Computed values

crystal  space group  case  functional  remark  result
rhombohedral ordered AlP0.6As0.4  R3m  -  PET-OMat-S (machine-learned potential)  -  enthalpy of formation -0.56 eV atom⁻¹
monoclinic K2HfF6  C2/c  +2% biaxial strain in the (001) plane, other dimensions held  DFT-PBEsol  doubtful  electron band mass 1.84 m_0